Computed values

Task: estimate the PBEsol ΔSCF on r2SCAN+rVV10 geometries result for a Cl atom (bonded to Mo) of intact adsorbed MoCl5 on uncovered (110) face of molybdenum (areal coverage of 0.89 per square nanometer) (remark: not checked against measurements; may be in another magnetic state; at best metastable, as a reacted form is lower; a charge-transfer final state, so the main line may lie higher).
Answer: core-level Cl 2p3/2 binding-energy shift (relative to Cl bonded to H in gaseous HCl, after adding the adsorbate-free surface's work function) -5.51 eV

Task: estimate the r²SCAN result for H_O (one H on an O site) in amorphous In-Ga-Zn oxide with In:Ga:Zn = 10:1:1 (total charge -1, r(H–Zn) = 1.65 Å, r(H–In) = 1.99 Å, r(H···O) = 2.65 Å to the nearest O) (remark: a learned potential made the glass; this method's wavenumbers just missed their lab check).
Answer: highest harmonic wavenumber of H 1470 cm-1 and Bader charge of H -0.48 e